Calculated properties

CsLiO (space group Pnma) | DFT-r2SCAN | computed bandgap energy: 2.74 eV
Na4CuAuSb2 (space group Pnnm) | DFT-HSE06 | computed bandgap energy: 0.91 eV
TiPb2GeO6 (space group I4mm, No. 107) | DFT-HSE06 | computed bandgap energy: 3.39 eV
Th3OsIr2Sn3 (space group P-62m) | DFT-PBEsol | computed bandgap energy: 0.00 eV
CaGa2F6 (space group P21/c) | DFT-r2SCAN | computed bandgap energy: 5.98 eV
rubidium monophosphide (space group P2_12_12_1, No. 19) | DFT-HSE06 | computed bandgap energy: 1.67 eV
Cs2PdI6 (space group I4/mmm) | r2SCAN+rVV10 | computed bandgap energy: 0.50 eV
Mg2BaN2 (space group P-3m1, No. 164) | DD-r2SCANH with spin-orbit coupling | computed bandgap energy: 2.30 eV
MgSrC (space group Pnma, No. 62) | DFT-HSE06 | computed bandgap energy: 0.72 eV
Cd2PI (space group Pna2_1, No. 33) | DFT-r2SCAN | computed bandgap energy: 1.66 eV
lead bromide (space group Pnnm, No. 58) | DFT-HSE06 | computed bandgap energy: 3.30 eV [expt.: PbBr2 (Pnma): band gap = 4.23 eV (from exciton spectrum)]
Li3PS4 (space group I-43m) | r2SCAN+rVV10 | computed bandgap energy: 2.31 eV
Ta2BaS4 (space group P2_12_12_1, No. 19) | r2SCAN+rVV10 | computed bandgap energy: 0.62 eV
LiRbSe (space group P4/nmm, No. 129) | DD-RSH-CAM with spin-orbit coupling | computed bandgap energy: 4.29 eV
ZnGe4S5 (space group P3m1, No. 156) | r2SCAN+rVV10 | computed bandgap energy: 0.84 eV
PZT 50/50 (space group I4mm, No. 107) | DFT-HSE06 | computed bandgap energy: 3.40 eV